Simulation summary

Formula & Symmetry & Case & Theory & Remark & Theoretical photodiode E$_{g}$ [eV] \\
\hline
Ga3AlN4 & P3m1 & wavelength: 670, thickness: 2500, diameter: 30, bias: 5, gap: HSE06, bands: semilocal & HSE06, with r2SCAN's spin-orbit correction & - & 3.63 \\
BaSbO$_{2}$Cl & #63 & - & HSE06, with r2SCAN's spin-orbit correction & - & 3.99 \\
α-Hf2O(PO4)2 & C2/m & - & HSE06, with r2SCAN's spin-orbit correction & - & 6.75 \\
InAlSeS$_{2}$ & #36 & - & HSE06, with r2SCAN's spin-orbit correction & - & 2.58 \\
lithium terbium sulfide (LiTbS$_{2}$) & #166 & - & HSE06, without spin-orbit coupling & 4f levels left out & 2.80 \\
CdGeTeO6 & P312 & - & HSE06, with r2SCAN's spin-orbit correction & - & 3.77 \\
Mg$_{2}$Cd$_{3}$TeS$_{4}$ & #119 & - & HSE06, with r2SCAN's spin-orbit correction & - & 1.69 \\
Ba$_{2}$Pd(AsO$_{4}$)$_{2}$ & #12 & wavelength: 193, thickness: 2000, diameter: 50, bias: 3, gap: HSE06, bands: semilocal & HSE06, with r2SCAN's spin-orbit correction & - & 3.65 \\
scheelite-type NaTcO$_{4}$ & #88 & - & HSE06, with r2SCAN's spin-orbit correction & - & 4.20 \\
thallium cerium copper selenide (Tl2CeCu2Se4) & C2/m, monoclinic & - & HSE06, with r2SCAN's spin-orbit correction & - & 1.13 \\
NaGe2N3 & Cmc21 & wavelength: 355, thickness: 2000, diameter: 50, bias: 3, gap: HSE06, bands: semilocal & HSE06, with r2SCAN's spin-orbit correction & - & 4.04 \\
Ge4SiTe6 & Cc & - & HSE06, with r2SCAN's spin-orbit correction & - & 0.93 \\